Simulation summary

Calculations on an F atom (bonded to C; one of 3 alike) of intact adsorbed CF3COOH on pristine (-111) facet of m-HfO2 (0.76 nm⁻² coverage) with r²SCAN ΔSCF on r²SCAN+rVV10 geometries (remark: its lab check passed, but had no case like this; at best metastable, as a reacted form is lower; a bond of the surface opens) yield a F 1s core-level binding energy (CLBE, from the surface's pre-adsorption vacuum level, aligned to one measured peak) of 692.88 eV.